First-principles data

| Crystal | Symmetry | System | Theory | Remark | Result |
|---|---|---|---|---|---|
| Mo1 Se1 Te3 Ti1 | P3m1 | neutral V_Ti (site 2 of 2), 36-atom supercell | optB88-vdW | - | density of states within about 0.4 eV of the Fermi energy 0.478 states/eV per atom |
| Sc3SiSe2 | C2/c | neutral Sc vacancy (site 2 of 2), 36-atom cell | HSEsol | - | density of states within about 0.4 eV of the Fermi energy 0.192 states/eV per atom |
| B1 Cu2 Pd6 | Fm3̄m | Ag_Pd, sublattice concentration 1/24 | DFT (LDA) | doubtful | density of states within about 0.4 eV of the Fermi energy 0.604 states/eV per atom |
| Nb1 Si2 Zr2 | P4/mbm | neutral Hᵢ, 30-atom supercell | DFT-HSE06 | - | density of states within about 0.4 eV of the Fermi energy 0.317 states/eV per atom |
| Mg3Pd3In | R-3m | - | DFT-PBEsol | - | density of states within about 0.4 eV of the Fermi energy 0.356 states/eV per atom |
| Ag4 Al3 Co1 | R3m | neutral V_Co, 32-atom supercell | DFT-r2SCAN | - | density of states within about 0.4 eV of the Fermi energy 0.346 states/eV per atom; spin polarisation of the electronic states near the Fermi level -2.80 %; M_tot per cell 1.815 Bohr magnetons; max. atomic spin moment ms 0.606 Bohr magnetons |
| Fe13 Ge3 | Pm3̄m | Os_Fe (site 2 of 4), sublattice concentration 1/26 | AM05 | - | density of states within about 0.4 eV of the Fermi energy 0.970 states/eV per atom; spin polarisation of the electronic states near the Fermi level -19.60 %; M_tot per cell 53.12 Bohr magnetons; max. atomic spin moment ms 2.532 Bohr magnetons |
| Mn2TiCrTe6 | R3 | - | DFT-r2SCAN | - | density of states within about 0.4 eV of the Fermi energy 0.511 states/eV per atom; spin polarisation of the electronic states near the Fermi level 13.61 %; max. atomic spin moment ms 4.292 Bohr magnetons |
| Cr3 In1 Te8 V1 | R3m | neutral Cr_Te (next to 3 Cr and 1 In), 26-atom supercell | DFT-r2SCAN | - | density of states within about 0.4 eV of the Fermi energy 0.362 states/eV per atom; spin polarisation of the electronic states near the Fermi level 81.34 %; M_tot per cell 26 Bohr magnetons; max. atomic spin moment ms 4.242 Bohr magnetons |
| Ga4 Sc1 Ti2 | I4/mmm | - | DFT-r2SCAN | - | density of states within about 0.4 eV of the Fermi energy 0.730 states/eV per atom |
| As3 Cd4 Na1 | R3̄m | Mg_Cd (3-fold site), sublattice concentration 1/16 | r2SCAN+SOC | - | density of states within about 0.4 eV of the Fermi energy 0.046 states/eV per atom |
| Se2 Te3 Y6 | C2/m | S_Se, sublattice concentration 1/6 | DFT-r2SCAN | - | density of states within about 0.4 eV of the Fermi energy 0.568 states/eV per atom |
| ZrAgZnSn | Pmmm | neutral Zr-on-Zn antisite, 32-atom cell | DFT-PBEsol | - | density of states within about 0.4 eV of the Fermi energy 0.410 states/eV per atom |
| Cu2 Ir5 | Immm | - | DFT-PBEsol | - | density of states within about 0.4 eV of the Fermi energy 0.940 states/eV per atom |
| Mo7 Ti1 | P4/mmm | neutral V_Mo (site 4 of 4), 32-atom supercell | HISS | - | density of states within about 0.4 eV of the Fermi energy 0.507 states/eV per atom |
| BaAu2GaAl | Cmme | - | HSEsol | - | density of states within about 0.4 eV of the Fermi energy 0.466 states/eV per atom |